Calculated properties

Compound	Space group	System	Theory	Remark	Result
(101̄0)-oriented Mg₃La₃IrPd₂ surface	P6̄2m	19.4 Å thin film	DFT (PBEsol)	-	near-Fermi-level density of states (DOS, window half-width ≈ 0.2 eV) 0.740 states/eV per atom
(110)-oriented Mg₅Cu₄Zn surface	P4/mmm	8.8 Å thin film	DFT (PBEsol)	-	near-Fermi-level density of states (DOS, window half-width ≈ 0.2 eV) 0.327 states/eV per atom
(100)-oriented NiCu₂Al surface	I4̄m2	3.6 Å thin film	HSE06 hybrid DFT	-	near-Fermi-level density of states (DOS, window half-width ≈ 0.2 eV) 0.396 states/eV per atom
CaZn₂AlSi	-	(100) thin film, ~12 Å thick ({100} of the parent tetragonal lattice)	HSEsol+SOC	-	near-Fermi-level density of states (DOS, window half-width ≈ 0.2 eV) 0.296 states/eV per atom
(110)-oriented TaPt₂ surface	Immm	11.4 Å thin film	BLYP	-	near-Fermi-level density of states (DOS, window half-width ≈ 0.2 eV) 0.498 states/eV per atom
MnNi2Zn	I4/mmm	(100) surface, 5.6 Å film	DFT (PBEsol)	-	near-Fermi-level density of states (DOS, window half-width ≈ 0.2 eV) 0.603 states/eV per atom; electron spin polarization in an energy window around EF -18.45 %; maximum local spin moment 3.819 μB
(110)-oriented TiMo₂Al surface	F4̄3m	6.6 Å thin film	vdW-DF-cx	-	near-Fermi-level density of states (DOS, window half-width ≈ 0.2 eV) 0.823 states/eV per atom
(110)-oriented Ti₅Ru₄Rh surface	P4/mmm	6.5 Å thin film	DFT (PBEsol)	-	near-Fermi-level density of states (DOS, window half-width ≈ 0.2 eV) 0.765 states/eV per atom
(100)-oriented Ca₂Au₂Zn surface	P4/mbm	7.3 Å thin film	HSE06 hybrid DFT	doubtful	near-Fermi-level density of states (DOS, window half-width ≈ 0.2 eV) 0.453 states/eV per atom
BaCa₄Zn	P4/mmm	-	HSE06 hybrid DFT	-	near-Fermi-level density of states (DOS, window half-width ≈ 0.2 eV) 1.026 states/eV per atom
(111)-oriented CrIr₃ surface	Pm3̄m	8.7 Å thin film	r2SCAN meta-GGA	-	near-Fermi-level density of states (DOS, window half-width ≈ 0.2 eV) 1.028 states/eV per atom; electron spin polarization in an energy window around EF 13.30 %; maximum local spin moment 3.164 μB
(0001)-oriented Nb₂V₃Mo₂ surface	R3̄m	6.2 Å thin film	DFT (PBEsol)	-	near-Fermi-level density of states (DOS, window half-width ≈ 0.2 eV) 0.970 states/eV per atom; electron spin polarization in an energy window around EF 12.63 %; maximum local spin moment 1.115 μB